Computed values

1. Ti in P63/mmc, free-standing 0.7 nm thick (0001) film, 3 atomic layers, 300 K, current along [1-100]: PBEsol on rescaled r²SCAN geometries (remark: not checked against measurements; functionals differ widely on its moments) ballistic electrical conductance per unit width with a rigid -0.2 eV shift of the Fermi level 9.13 G₀/nm, ballistic electrical conductance per unit width with a rigid -0.1 eV shift of the Fermi level 9.09 G₀/nm, ballistic electrical conductance per unit width with a rigid +0.1 eV shift of the Fermi level 11.0 G₀/nm, ballistic electrical conductance per unit width with a rigid +0.2 eV shift of the Fermi level 11.1 G₀/nm
2. cubic Al2Au in Fm-3m, isolated 0.69 nm thick (111) slab, 6 atomic layers, both faces Al-terminated and cut 0.87 Å above the next Au layer, 300 K, current along [10-1]: PBEsol + non-self-consistent spin-orbit coupling on rescaled r²SCAN geometries (remark: not checked against measurements) ballistic electrical conductance per unit width with a rigid -0.2 eV shift of the Fermi level 5.52 G₀/nm, ballistic electrical conductance per unit width with a rigid -0.1 eV shift of the Fermi level 5.35 G₀/nm, ballistic electrical conductance per unit width with a rigid +0.1 eV shift of the Fermi level 7.60 G₀/nm, ballistic electrical conductance per unit width with a rigid +0.2 eV shift of the Fermi level 6.44 G₀/nm